Calculated properties

Crystal	Case	Theory	Remark	Thermochemical threshold energy at 0 K [eV]
gas-phase dissociative electron attachment e⁻ + MeNH2 → NHMe⁻ + H	parent molecule: methylamine	ωB97M-V//ωB97X-D3(BJ)	not checked against measurements	3.80
gas-phase dissociative ionization e⁻ + AlCl2(NHMe) → AlCl(NHMe) + Cl⁺ + 2 e⁻	-	ωB97M-V//ωB97X-D3(BJ)	not checked against measurements	18.17
the gas-phase dissociative ionization e⁻ + Ga(tBu)3 → Ga(tBu)2⁺ + tBu + 2 e⁻	-	PBE0-D3(BJ)//ωB97X-D3(BJ)	not checked against measurements	7.87
gas-phase dissociative ionization e⁻ + GaMe2(OEt) → GaMe2 + OEt⁺ (rearranged) + 2 e⁻	-	B2GP-PLYP-D3(BJ)//ωB97X-D3(BJ)	not checked against measurements	10.41
dissociative electron ionisation of an isolated PdO(OH) molecule giving neutral Pd(OH), O⁺ and 2 outgoing electrons	-	r2SCAN-D4//ωB97X-D3(BJ)	not checked against measurements	17.18
gas-phase dissociative electron attachment e⁻ + SiH(NHMe) → SiH + NHMe⁻	-	r2SCAN-D4//ωB97X-D3(BJ)	not checked against measurements	3.86
polar dissociation of an isolated GeHFCl₂ molecule to GeHCl₂⁺ and F⁻ by electron impact	-	PBE0-D3(BJ)//ωB97X-D3(BJ)	not checked against measurements	10.09
dissociative electron ionisation of an isolated MoO₂FCl molecule giving neutral MoO₂F, Cl⁺ and 2 outgoing electrons	-	ωB97M-V//ωB97X-D3(BJ)	not checked against measurements	17.15
gas-phase dissociative electron attachment e⁻ + InMe(NH2) → InMe + NH2⁻	-	CCSD(T)//ωB97X-D3(BJ)	not checked against measurements	0.87
gas-phase dissociative ionization e⁻ + HfCl(NMe2) → HfCl + NMe2⁺ + 2 e⁻	-	B2GP-PLYP-D3(BJ)//ωB97X-D3(BJ)	not checked against measurements; the spin-orbit correction may lower a closed shell slightly too much; spin-contaminated; a ground state's spin is unsure; the ion is taken intact, though it has a lower isomer	13.05
gas-phase dissociative electron attachment e⁻ + ScH(vinyl)2 → Sc(vinyl)2 + H⁻	-	CCSD(T)//ωB97X-D3(BJ)	not checked against measurements	2.58
the gas-phase dissociative ionization e⁻ + Mo(vinyl)F5 → Mo(vinyl)F4 + F⁺ + 2 e⁻	-	r2SCAN-D4//ωB97X-D3(BJ)	not checked against measurements	21.06
gas-phase dissociative ionization e⁻ + SnF4(thf) → SnF3(thf) + F⁺ + 2 e⁻	thf: tetrahydrofuran	PBE0-D3(BJ)//ωB97X-D3(BJ)	not checked against measurements	22.06
gas-phase ion-pair formation e⁻ + GaCl2(dmae) → GaCl(dmae)⁺ + Cl⁻ + e⁻	dmae: 2-dimethylaminoethoxo	B2GP-PLYP-D3(BJ)//ωB97X-D3(BJ)	not checked against measurements	7.07
the gas-phase dissociative ionization e⁻ + In(SiH3)2 → In(SiH3)⁺ + SiH3 + 2 e⁻	-	ωB97M-V//ωB97X-D3(BJ)	not checked against measurements	8.47
gas-phase dissociative electron attachment e⁻ + CoCp(NH3) → Co(NH3) + Cp⁻	-	r2SCAN-D4//ωB97X-D3(BJ)	not checked against measurements; a ground state's spin is unsure	1.84
gas-phase DEA channel SiH₂(NSi₂H₆) + e⁻ → SiH₂⁻ + NSi₂H₆	-	B2GP-PLYP-D3(BJ)//ωB97X-D3(BJ)	not checked against measurements	2.84
RuOBr₂⁻ formation by electron attachment to gas-phase RuO₂Br₂ with loss of a neutral oxygen atom	-	r2SCAN-D4//ωB97X-D3(BJ)	not checked against measurements	1.53
gas-phase electron-impact dissociative ionization TaF + e⁻ → Ta⁺ + F + 2e⁻	-	r2SCAN-D4//ωB97X-D3(BJ)	not checked against measurements; an atom's spin-orbit lowering may be too small	13.27
gas-phase reaction of Se(CF₃) with a free electron to produce Se and the CF₃⁻ anion	-	CCSD(T)//ωB97X-D3(BJ)	not checked against measurements	0.81
gas-phase dissociative ionization e⁻ + InH(NEtMe) → InH + NEtMe⁺ (rearranged) + 2 e⁻	-	PBE0-D3(BJ)//ωB97X-D3(BJ)	not checked against measurements	6.33
gas-phase ion-pair formation e⁻ + W(vinyl)Cl5 → W(vinyl)Cl4⁺ + Cl⁻ + e⁻	-	PBE0-D3(BJ)//ωB97X-D3(BJ)	not checked against measurements	6.50
gas-phase dissociative ionization e⁻ + MnMe(CO)2 → MnMe(CO) + CO⁺ + 2 e⁻	-	B2GP-PLYP-D3(BJ)//ωB97X-D3(BJ)	not checked against measurements; spin-contaminated; a structure keeps a stray imaginary mode	14.62
gas-phase dissociative electron attachment e⁻ + SiH2(NEt2) → SiH2⁻ + NEt2	-	ωB97M-V//ωB97X-D3(BJ)	not checked against measurements	1.83
Co(CO)₂⁺ + SiH₃⁻ channel in the electron-impact ion-pair dissociation of gas-phase Co(SiH₃)(CO)₂	-	PBE0-D3(BJ)//ωB97X-D3(BJ)	not checked against measurements; a ground state's spin is unsure	7.46
gas-phase negative ion formation via e⁻ + VBr₄ → VBr₃ + Br⁻	-	CCSD(T)//ωB97X-D3(BJ)	not checked against measurements; some of this molecule's thresholds have a large triples correction	-0.61
the gas-phase ion-pair formation e⁻ + GeMe3(dmae) → GeMe3⁻ + dmae⁺ (rearranged) + e⁻	dmae: 2-dimethylaminoethoxo	ωB97M-V//ωB97X-D3(BJ)	not checked against measurements	7.64
gas-phase dissociative ionization e⁻ + Ni(CO)2(PMe3) → Ni(CO)2 + PMe3⁺ + 2 e⁻	-	B2GP-PLYP-D3(BJ)//ωB97X-D3(BJ)	not checked against measurements	9.61
the gas-phase dissociative electron attachment e⁻ + RhCp(CO)2 → Rh(CO)2⁻ + Cp	-	ωB97M-V//ωB97X-D3(BJ)	not checked against measurements	1.92
the gas-phase ion-pair formation e⁻ + LaFCl2 → LaFCl⁺ + Cl⁻ + e⁻	-	PBE0-D3(BJ)//ωB97X-D3(BJ)	not checked against measurements	7.55
gas-phase reaction e + WOF₄(AsH₃) → AsH₃⁺ + WOF₄ + 2e	-	ωB97M-V//ωB97X-D3(BJ)	not checked against measurements	10.06
gas-phase ion-pair formation e⁻ + MoCl5(SMe) → MoCl5⁻ + SMe⁺ + e⁻	-	PBE0-D3(BJ)//ωB97X-D3(BJ)	not checked against measurements	5.87